{"compound": "polar orthorhombic (Pca21) ZrO2 with Er on 6.25% of the cation sites and compensating vacancies on 1.56% of the O sites", "system": "(111) film at 0% biaxial strain, one quasi-random Zr30Er2O63 cell, uniform polarization reversal with oxygen crossing the cation planes, through Pbcm", "method": "r2SCAN+rVV10", "remark": "not checked against measurements", "polarisation switching barrier [meV per formula unit]": 135.3, "relative energy of the reversed state (initial state = 0, dopants not redistributed) [meV per formula unit]": 2.3, "Psp (half the switching charge along c) [μC/cm²]": 66.4, "out-of-plane spontaneous polarization [μC/cm²]": 38.7}
{"compound": "Mg-Zr co-doped wurtzite AlN with 8.33% Mg and 8.33% Zr on the cation sites", "system": "film orientation (0001), +3% biaxial strain, single quasi-random Al₄₀Mg₄Zr₄N₄₈ supercell, lowest unconstrained path located for switching 48 formula units", "method": "DFT (PBEsol)", "remark": "not checked against measurements", "polarisation switching barrier [meV per formula unit]": 60.4}
{"compound": "polar orthorhombic (Pca21) ZrO2 with Y on 6.25% of the cation sites and V on 6.25% of the cation sites", "system": "stress-free, one quasi-random Zr28Y2V2O64 cell, uniform polarization reversal with oxygen crossing the cation planes, through Pbcm", "method": "r2SCAN meta-GGA", "remark": "not checked against measurements", "polarisation switching barrier [meV per formula unit]": 127.6, "relative energy of the reversed state (initial state = 0, dopants not redistributed) [meV per formula unit]": 5.8, "Psp (half the switching charge along c) [μC/cm²]": 82.5}
{"compound": "ZrO₂:La (Pca2₁, 6.25% cation-site substitution, 1.56% of O sites vacant for charge balance)", "system": "Zr₃₀La₂O₆₃ SQS (one configuration), (111) film strained biaxially by -3%, collective polarization reversal, anions crossing the cation planes, Pbcm-mediated", "method": "HSE06 on r2SCAN+rVV10 geometries", "remark": "not checked against measurements", "polarisation switching barrier [meV per formula unit]": 132.9}
{"compound": "Zn-Sn co-doped wurtzite AlN with 12.5% Zn and 12.5% Sn on the cation sites", "system": "fully relaxed, one Al₃₆Zn₆Sn₆N₄₈ SQS, uniform switching through the layered hexagonal (P6_3/mmc) structure", "method": "DFT-LDA", "remark": "not checked against measurements", "polarisation switching barrier [meV per formula unit]": 247.8, "relative energy of the reversed state (initial state = 0, dopants not redistributed) [meV per formula unit]": -6.6, "Psp (half the switching charge along c) [μC/cm²]": 132.1}
{"compound": "Hf₀.₅Zr₀.₅O₂:Sc (Pca2₁, 12.5% cation-site substitution, 3.12% of O sites vacant for charge balance)", "system": "+2% biaxially strained (111) film, disorder represented by a single Hf₁₄Zr₁₄Sc₄O₆₂ SQS, concerted polarization flip, polar and spacer layers exchanging roles", "method": "DFT (PBEsol)", "remark": "not checked against measurements; the polar phase is strongly distorted", "polarisation switching barrier [meV per formula unit]": 21.1, "relative energy of the reversed state (initial state = 0, dopants not redistributed) [meV per formula unit]": 15.4, "Psp (half the switching charge along c) [μC/cm²]": 34.8}
{"compound": "Hf₀.₂₅Zr₀.₇₅O₂:Sr (Pca2₁, 3.12% cation-site substitution, 1.56% of O sites vacant for charge balance)", "system": "stress-free, one SQS (Zr₂₄Hf₇SrO₆₃), homogeneous switching, polar layers become spacers and spacers become polar", "method": "HSE06 on r2SCAN+rVV10 geometries", "remark": "not checked against measurements", "polarisation switching barrier [meV per formula unit]": 47.8}
{"compound": "polar orthorhombic (Pca21) ZrO2 with Ba on 6.25% of the cation sites and W on 6.25% of the cation sites", "system": "stress-free, one quasi-random Zr28Ba2W2O64 cell, uniform polarization reversal with the polar and spacer layers swapping roles", "method": "DFT (PBEsol)", "remark": "not checked against measurements", "polarisation switching barrier [meV per formula unit]": 13.8, "relative energy of the reversed state (initial state = 0, dopants not redistributed) [meV per formula unit]": -9.0, "Psp (half the switching charge along c) [μC/cm²]": 49.2}
{"compound": "Ca-Ti co-doped wurtzite AlN with 8.33% Ca and 8.33% Ti on the cation sites", "system": "film orientation (0001), -2% biaxial strain, single quasi-random Al₄₀Ca₄Ti₄N₄₈ supercell, lowest unconstrained path located for switching 48 formula units", "method": "r2SCAN+rVV10", "remark": "not checked against measurements", "polarisation switching barrier [meV per formula unit]": 89.2}
{"compound": "polar o-phase of ZrO₂ (Pca2₁)", "system": "(011) film, -1% biaxial strain, homogeneous switching with exchange of the polar and spacer layers", "method": "DFT (PBEsol)", "remark": "not checked against measurements", "polarisation switching barrier [meV per formula unit]": 39.5, "Psp (half the switching charge along c) [μC/cm²]": 56.6}
{"compound": "polar orthorhombic HfO₂ with Ce substituting for 12.5% of the cations", "system": "film orientation (111), -2% biaxial strain, single quasi-random Hf₂₈Ce₄O₆₄ supercell, lowest unconstrained path located for switching 32 formula units", "method": "r2SCAN meta-GGA", "remark": "not checked against measurements; the saddle is unconfirmed", "polarisation switching barrier [meV per formula unit]": 29.1}
{"compound": "wurtzite Zn₀.₆₇Mg₀.₃₃O with 2.08% of the anions replaced by S", "system": "fully relaxed, one Zn₃₂Mg₁₆O₄₇S SQS, lowest unconstrained polarization switching pathway found for 48 f.u.", "method": "HSE06 on r2SCAN+rVV10 geometries", "remark": "not checked against measurements; its saddle is one of uniform reversal", "polarisation switching barrier [meV per formula unit]": 81.2}
{"compound": "polar orthorhombic (Pca21) HfO2 with Y on 6.25% of the cation sites and compensating vacancies on 1.56% of the O sites", "system": "(111) film at -1% biaxial strain, one quasi-random Hf30Y2O63 cell, uniform polarization reversal through the tetragonal structure", "method": "DFT-LDA", "remark": "not checked against measurements", "polarisation switching barrier [meV per formula unit]": 59.1, "relative energy of the reversed state (initial state = 0, dopants not redistributed) [meV per formula unit]": 17.8, "Psp (half the switching charge along c) [μC/cm²]": 53.4}
{"compound": "HfO₂:La (Pca2₁, 6.25% cation-site substitution, 1.56% of O sites vacant for charge balance)", "system": "Hf₃₀La₂O₆₃ SQS (one configuration), (001) film strained biaxially by +3%, collective polarization reversal, anions crossing the cation planes, Pbcm-mediated", "method": "HSE06 on r2SCAN+rVV10 geometries", "remark": "not checked against measurements", "polarisation switching barrier [meV per formula unit]": 204.9}
{"compound": "wurtzite-type ZnO with calcium substituted on 25% of the cation sites", "system": "film orientation (0001), +1% biaxial strain, single quasi-random Zn₃₆Ca₁₂O₄₈ supercell, lowest unconstrained path located for switching 48 formula units", "method": "DFT (PBEsol)", "remark": "not checked against measurements", "polarisation switching barrier [meV per formula unit]": 38.3}
{"compound": "wurtzite-type ZnS with magnesium substituted on 25% of the cation sites", "system": "fully relaxed, one Zn₃₆Mg₁₂S₄₈ SQS, lowest unconstrained polarization switching pathway found for 48 f.u.", "method": "HSE06 on r2SCAN+rVV10 geometries", "remark": "not checked against measurements", "polarisation switching barrier [meV per formula unit]": 65.0}
{"compound": "wurtzite-type AlN with yttrium substituted on 8.33% of the cation sites", "system": "film orientation (0001), +1% biaxial strain, single quasi-random Al₄₄Y₄N₄₈ supercell, lowest unconstrained path located for switching 48 formula units", "method": "r2SCAN+rVV10", "remark": "not checked against measurements", "polarisation switching barrier [meV per formula unit]": 68.6}
{"compound": "wurtzite Al₀.₇₅Sc₀.₂₅N with 2.08% of the anions replaced by As", "system": "fully relaxed, one Al₃₆Sc₁₂N₄₇As SQS, uniform switching through the layered hexagonal (P6_3/mmc) structure", "method": "HSE06 on r2SCAN+rVV10 geometries", "remark": "not checked against measurements", "polarisation switching barrier [meV per formula unit]": 163.2}
{"compound": "polar orthorhombic (Pca21) HfO2 with S on 3.12% of the anion sites", "system": "stress-free, Hf32O62S2 cell, uniform polarization reversal through the tetragonal structure", "method": "DFT (PBEsol)", "remark": "not checked against measurements; the tetragonal structure is distorted", "polarisation switching barrier [meV per formula unit]": 98.2, "relative energy of the reversed state (initial state = 0, dopants not redistributed) [meV per formula unit]": 0.0, "Psp (half the switching charge along c) [μC/cm²]": 59.5}
{"compound": "wurtzite AlN with Ca on 16.7% of the cation sites and Hf on 16.7% of the cation sites", "system": "(0001) film at +1% biaxial strain, one quasi-random Al32Ca8Hf8N48 cell, lowest unconstrained path found for polarization reversal in 48 formula units", "method": "r2SCAN+rVV10", "remark": "not checked against measurements", "polarisation switching barrier [meV per formula unit]": 45.0}
{"compound": "polar orthorhombic HfO₂ (Pca2₁) with N on 3.12% of anion sites, charge-compensated by vacancies on 1.56% of O sites", "system": "(111) orientation, 0% equibiaxial strain, Hf₃₂O₆₁N₂ simulation cell, homogeneous switching through the tetragonal (T) phase", "method": "r2SCAN+rVV10", "remark": "not checked against measurements", "polarisation switching barrier [meV per formula unit]": 70.9, "relative energy of the reversed state (initial state = 0, dopants not redistributed) [meV per formula unit]": 15.0, "Psp (half the switching charge along c) [μC/cm²]": 50.0, "out-of-plane spontaneous polarization [μC/cm²]": 29.1}
{"compound": "wurtzite GaN with Ca on 8.33% of the cation sites and Sn on 8.33% of the cation sites", "system": "stress-free, one quasi-random Ga40Ca4Sn4N48 cell, uniform polarization reversal through the layered hexagonal structure", "method": "DFT-LDA", "remark": "not checked against measurements", "polarisation switching barrier [meV per formula unit]": 378.8, "relative energy of the reversed state (initial state = 0, dopants not redistributed) [meV per formula unit]": 6.0, "Psp (half the switching charge along c) [μC/cm²]": 128.6}
{"compound": "Zn-Hf co-doped wurtzite AlN with 16.7% Zn and 16.7% Hf on the cation sites", "system": "(0001) film, +1% biaxial strain, Al₃₂Zn₈Hf₈N₄₈ SQS cell, homogeneous polarization switching via the h-BN-like structure", "method": "r2SCAN+rVV10", "remark": "not checked against measurements", "polarisation switching barrier [meV per formula unit]": 255.6, "relative energy of the reversed state (initial state = 0, dopants not redistributed) [meV per formula unit]": -7.9, "Psp (half the switching charge along c) [μC/cm²]": 114.8}
{"compound": "wurtzite AlN with Zn on 4.17% of the cation sites and O on 4.17% of the anion sites", "system": "fully relaxed, one Al₄₆Zn₂N₄₆O₂ SQS, uniform switching through the layered hexagonal (P6_3/mmc) structure", "method": "r2SCAN+rVV10", "remark": "not checked against measurements", "polarisation switching barrier [meV per formula unit]": 224.8, "relative energy of the reversed state (initial state = 0, dopants not redistributed) [meV per formula unit]": -0.8}